Simulation summary

sinoite (Si2N2O), Cr dopant on a Si site (Cr(Si)), charge +1, spin 1/2, about C1 symmetry, nucleus: Si with 1 O at 1.61 Å and 3 N at 1.71 to 1.76 Å, 3.07 Å from the atom with the most spin by HSE06 (remark: the isotropic part lacks core polarization) => smallest-magnitude principal value of the ²⁹Si hyperfine tensor -10.7 MHz, intermediate-magnitude principal value of the ²⁹Si hyperfine tensor -11.2 MHz, largest-magnitude principal component of A(²⁹Si) -13.8 MHz
cubic AlAs, Ta dopant on an Al site (Ta(Al)), defect charge +2, concentration 1e20 cm⁻³, carrier-phonon scattering not included by r²SCAN + T-matrix and Boltzmann transport (remark: this method missed its lab check on dopants that give free carriers) => phonon thermal conductivity at 300 K with the defect's mass mismatch but unchanged force constants 32.9 W/m·K
Si0.5Ge0.5(100)-2×1 capped with one Cl per dimer atom, etch step Cl2(g) → Cl (held as an anion, near the surface but with no covalent bond to it) + Cl (on the site's own Ge and its neighbour Si), with the surface's Ge-Si (the named bond) parted (the first reaction of Cl2 near the Ge-Si dimer bond of (*Si)2(*SiCl)GeCl), near the site: one Si atom starts bonded to Cl at 2.04, Ge at 2.38, Ge at 2.39, Ge at 2.46 Å, 1.22 nm² cell by transition-state theory on RPBE//r²SCAN+rVV10 (remark: r2SCAN+rVV10 missed its lab check on barriers; another bond may react more easily; one random arrangement of the alloy) => log10 of the reaction rate per free site (s⁻¹) from the gas at 1 Torr and 25 °C -17.3, log10 of the reaction rate per free site (s⁻¹) from the gas at 1 Torr and 250 °C -8.8, log10 of the reaction rate per free site (s⁻¹) from the gas at 1 Torr and 600 °C -4.2
baddeleyite (ZrO2), Ge-Ge pair (Ge(Zr)–Ge(Zr)), charge -1, spin 1/2, about C1 symmetry, nucleus: Ge with 3 O at 1.83 to 1.87 Å, part of the defect and with the most spin by PBEsol on HSE06 geometries (remark: this charge is never the stable one) => CQ(⁷³Ge) 26.0 MHz, ∫(ρ↑ − ρ↓) dV over the atom's Voronoi cell 0.423 electrons
ZB GaAs, Ta dopant on a Ga site (Ta(Ga)), charge 0, spin 1, about Td symmetry, nucleus: As with 3 Ga at 2.46 Å and 1 Ta at 2.52 Å, 2.52 Å from the atom with the most spin, mean of 4 alike by PBEsol on HSE06 geometries => ⁷⁵As nuclear quadrupole coupling constant -84.7 MHz, ∫(ρ↑ − ρ↓) dV over the atom's Voronoi cell 0.039 electrons
a Ge vacancy near the interface of HfO2/SiO2 on Si0.75Ge0.25(001) strained to Si, 1.7 Å into the Si0.75Ge0.25 from interface 4, the lower (001) face of Si0.75Ge0.25 against SiO2, at a site bonded to 4 Si by HSE06 (remark: one site in one model; the defect moves or rebonds away from this site; its rebonding leaves an atom further out short of a bond) => total spin moment in charge state +2 0.00 μB, minimum Si–Si distance across the vacancy (q = +2) 2.31 angstrom, largest Hirshfeld atomic magnetic moment, on Ge, in charge state +2 -0.18 μB
reaction Al(CH3CH(CH2)CH3)3* → Al(CH3CH(CH2)CH3)2* + CH3CH(CH2)CH3* on Al/Ni-terminated NiAl(110) precovered with 1.2 iPr-dad per nm², 1.64 nm² cell, iPr-dad: 1,4-diisopropyl-1,4-diazabutadiene by rev-vdW-DF2 (remark: this method missed its lab check on clean surfaces' barriers; any barrier to entering the layer is left out) => saddle-point energy with respect to the gaseous reactant -0.60 eV
(111) surface of iridium with 25% of its fcc hollows occupied by oxygen in a 2×2 superstructure, C atom (bonded to 3 C and Ir) of intact adsorbed (1,5-cyclooctadiene)(ethylcyclopentadienyl)iridium, adsorbed at an areal density of 0.98/nm² by PBEsol ΔSCF on r²SCAN+rVV10 geometries (remark: not checked against measurements) => core-level C 1s binding-energy shift (relative to C bonded to 3 C and Ir in gaseous Ir(EtCp)(cod), after adding the adsorbate-free surface's work function) 0.55 eV
aqueous cleavage of the Si-Si bond of Si(OH)3-SiH2PH2 (a cluster model of phosphorus-doped silicon) by HF2⁻, 3 added explicit waters, c(etchant) = 1 mol/L, along the associative path by PBE0-D3(BJ)/SMD//B3LYP-D4 (remark: this method missed its lab check) => Gibbs energy change ΔG for forming the prereaction complex from the separated reactants at 25 °C 7.7 kJ/mol, free energy of TS1 (Si–F formation with H transfer) relative to the isolated reactants at 25 °C 51.6 kJ/mol, Gibbs free energy of the first intermediate (adduct) relative to the separated reactants at 25 °C 38.1 kJ/mol, ΔG(separated reactants → TS2) for Si–Si bond cleavage at 25 °C 58.3 kJ/mol, Gibbs free energy of the second intermediate (bond cleaved, new group on the central atom) relative to the separated reactants at 25 °C 27.4 kJ/mol, G_rel of the product complex (25 °C, reference: infinitely separated reactants) -93.9 kJ/mol
amorphous Ga-Zn oxide (Ga:Zn = 5:1), O atom (bonded to 2 Ga and 1 Zn; 2.97 Å from the defect) at interstitial H (charge -1; as H on metal; nearest metals Ga at 1.6 Å, Zn at 2.2 Å, Zn at 2.8 Å, Ga at 2.9 Å and Ga at 3.0 Å) by LAK on r²SCAN geometries (remark: such values missed their lab check; a learned potential made the glass; usually not the lowest form at this charge) => nuclear quadrupole coupling constant C_Q of ¹⁷O 5.27 MHz
TaN (space group P-62m), Cu diffusion via vacancies, Ta-site substitutional–vacancy pair, vacancy also on the Ta site by r2SCAN (remark: not checked against measurements; may not be converged with the cell's size) => solute–vacancy binding enthalpy at 0 K (positive when the pair is bound) -0.25 eV
clean β-Ga2O3(010) surface, surface Ga atom (bonded to 5 O, and to F of the adsorbate; 1.6 Å below the adsorbate-free surface's top heavy atom) beside reacted NF3 (split into NO (with O from the slab, with no bond to the surface) and 3 × F (on Ga)), adsorbed at an areal density of 0.73/nm² by PBEsol ΔSCF on r²SCAN+rVV10 geometries (remark: its lab check passed, but had no case like this; the surface is metastable, as it has a lower form; its calibration, in a metal, may not carry over; other products may be lower) => BE(Ga 2p3/2) relative to E_vac of the surface prior to adsorption (single-line experimental calibration) 1123.38 eV
INT2 of the aqueous H2O2 oxidation of the In-P bond in the In(OH)2(H2O)-PH2 cluster model of InP, 3 further explicit waters, etchant at 1 mol/L, multistep oxidation; at this point: with the bond whole and a new group other than water on the metal after the oxidant has split by B3LYP-D4/C-PCM => length of the In–P bond to the leaving group 2.558 angstrom
W2N (space group I41/amd), Cr(i) migration by r2SCAN (remark: not checked against measurements; the host's order may not be its lowest; the ideal crystal is unstable in this method) => activation energy for migration in three dimensions 1.17 eV, transition-state solution energy of Cr, highest saddle, vs. elemental bulk Cr 6.65 eV
2H-AlN, H-Hf pair (H(i)–Hf(Al)), charge -1, spin 1/2, about C1 symmetry, nucleus: Al with 4 N at 1.88 to 1.95 Å, 3.01 Å from the atom with the most spin by DD-PBE0 on HSE06 geometries (remark: the isotropic part lacks core polarization) => isotropic component of the aluminum-27 hyperfine interaction 2.43 MHz, ²⁷Al dipolar hyperfine coupling b (A∥ = a_iso + 2b) 9.10 MHz
the reaction Mo(CH2CHCH2)Cp(CO)2* → Mo(cyclo[CCHCHCHCH])(CH2CHCH2)(CO)2* + H* on Mo(321) precovered with 10.8 H per nm², 1.67 nm² cell by optB88-vdW//rev-vdW-DF2 (remark: the same calculation in rev-vdW-DF2 missed its lab check on clean surfaces' barriers; an adsorbate's ring lies on the surface, and has nearly left its metal; the barrier may be too high, as the path starts above the reactants' lowest state; the barrier may be too low, as DFT didn't follow the whole path) => ETS − EIS, with the adsorbed reactant as initial state 0.70 eV
wurtzite GaN (space group P63mc), K on Ga's site, charge +1, spin 3/2, about Cs symmetry, nucleus: Ga with 4 N at 1.92 to 1.96 Å, 1.96 Å from the atom with the most spin, mean of 2 alike by r²SCAN on HSE06 geometries (remark: a state with opposed spins is lower; the ground state is unsure; the isotropic part lacks core polarization; in a test radical the isotropic part was over 25% off the all-electron value) => gallium-69 contact hyperfine constant -28.4 MHz, dipolar hyperfine coupling T(⁶⁹Ga) (A∥ = A_iso + 2T) 0.83 MHz
reaction Rh(C2H4)2(acac)* → Rh(CH3C(O)CHC(CH2)O)(C2H4)2* + H* on Rh(111) precovered with 5.7 NH per nm², 1.57 nm² cell, acac: acetylacetonate by harmonic transition-state theory on optB88-vdW//rev-vdW-DF2 (remark: the same calculation in rev-vdW-DF2 missed its lab check on clean surfaces' barriers; the barrier may be far too high, as the path may not begin at the reactant's lowest pose; any barrier to entering the layer is left out; may be too fast, as any rise to the separated fragments isn't counted) => log10 of the reactive sticking probability at 300 °C, assuming no blocking by the layer -6.9
the gas-phase protolysis MoF5 + HN(CH3)2 → Mo(N(CH3)2)F4 + HF by PBE0-D3(BJ)//ωB97X-D3(BJ) (remark: the same calculation in ωB97M-V missed its lab check on activation energies) => ΔH‡(298 K) relative to separated reactants on the doublet surface -19.1 kJ/mol
HfZrO4 (space group Pc), F on O's site next to Ga on Hf's site, polar orthorhombic phase, Hf and Zr in alternate (001) planes, charge +1, spin 1/2, on the O site with 2 Hf and 1 Zr at a mean 2.11 Å, about C1 symmetry, nucleus: O with 1 Ga at 1.95 Å and 2 Zr at 2.05 to 2.20 Å, 2.76 Å from the atom with the most spin by DD-PBE0 on HSE06 geometries (remark: a lower, rearranged state exists) => Fermi contact hyperfine coupling a_iso of ¹⁷O -3.86 MHz, axial component of the ¹⁷O hyperfine tensor, (A∥ − A_iso)/2 -5.25 MHz, eQV_zz/h at the ¹⁷O nucleus -3.02 MHz, ∫(ρ↑ − ρ↓) dV over the atom's Voronoi cell 0.028 electrons
amorphous In-Ga oxide (In:Ga = 1:5), O atom (bonded to 1 In and 2 Ga; 3.45 Å from the defect) at interstitial H (charge +1; as a hydroxyl; nearest metals Ga at 2.4 Å, Ga at 2.6 Å, Ga at 2.9 Å, Ga at 2.9 Å and In at 3.1 Å) by LAK on r²SCAN geometries (remark: such values missed their lab check; a learned potential made the glass; includes a lasting rearrangement of the glass) => nuclear quadrupole coupling constant C_Q of ¹⁷O 5.46 MHz
fluorinated wurtzite ZnO(10-10), with 11.9 F per nm², O atom (bonded to H and C; donating an H bond to O) of intact adsorbed hexafluoroacetylacetone (enol), coverage 0.75 per nm² by r²SCAN+rVV10 (remark: the surface is metastable, as it has a lower form; at best metastable, as a reacted form is lower; a bond of the surface opens) => O–H bond length 1.00 angstrom, O–C bond length 1.30 angstrom, H···O distance as donor D in D–H···O 1.68 angstrom, height h above the top non-H atom of the adsorbate-free slab 1.9 angstrom
amorphous In-Ga-Zn-O (In:Ga:Zn = 10:1:1), H atom (neighbours In at 1.76 Å (which has 4 O), In at 2.23 Å (5 O); nearest O at 2.58 and 2.93 Å) at an O vacancy holding one H (charge +1; as H on metal; the missing O was bonded to 2 In and 1 Ga; nearest metals In at 1.8 Å, In at 2.2 Å, Ga at 2.8 Å, In at 3.2 Å and In at 3.6 Å) by r2SCAN (remark: such values missed their lab check, which had only other elements; a learned potential made the glass) => ²H NMR quadrupolar coupling parameter C_Q 0.056 MHz, electric-field-gradient (EFG) asymmetry η 0.18
a-In-Zn-O (cation ratio In:Zn = 2:1), O atom (bonded to 3 In and 1 Zn; 3.81 Å from the defect) at interstitial H (charge -1; as a hydroxyl; nearest metals In at 2.4 Å, In at 2.7 Å, In at 2.7 Å, In at 3.3 Å and In at 3.4 Å) by r2SCAN (remark: not checked against measurements; a learned potential made the glass; it may ionize in a larger cell; metals trap two of the electrons, and in HSE06 such forms are almost never as stable as charge +1; without the cell's charged background, about 0.2 eV higher per unit of positive charge; with the core hole its sign may differ) => O 1s binding energy shift in the initial-state approximation, relative to the O mean in the pristine film 0.32 eV, defect-induced initial-state shift in the O 1s binding energy of the same atom -0.12 eV